PBEsol on HSE06 geometries run on alpha-Al2O3 (R-3c), C on Al's site, charge +3, spin 1, about C1 symmetry, nucleus: Al with 6 O at 1.83 to 1.99 Å, 1.88 Å from the atom with the most spin finished: ²⁷Al quadrupolar coupling constant = -2.18 MHz, net unpaired spin inside the atomic Voronoi polyhedron = -0.005 electrons